r2SCAN+rVV10 run on P-1 CaGe2O5(010) on R-3 CaPtF6(12-32) finished: work of separation = 0.98 J/m², shortest distance across = 2.19 Å, interface dipole = 0.41 eV